1. IrNi₂AgAl₄ (P4/mmm): DFT (LDA) D(E) averaged from about 0.2 eV below to about 0.2 eV above EF 0.418 states/eV per atom
2. TaNbAsP (Imm2), at 5 GPa: LAK D(E) averaged from about 0.2 eV below to about 0.2 eV above EF 0.144 states/eV per atom
3. Zn3P2 (Pn-3m): DFT (LDA) (remark: doubtful) D(E) averaged from about 0.2 eV below to about 0.2 eV above EF 0.140 states/eV per atom
4. ZrRuN₂ (P4/mmm), same cell size and shape as ZrCrN₂: DFT-r2SCAN D(E) averaged from about 0.2 eV below to about 0.2 eV above EF 0.555 states/eV per atom, avg. Fermi velocity vF 3.457 10⁵ m/s, near-EF spin polarization -48.41 %, largest local magnetic moment (spin contribution) 0.344 Bohr magnetons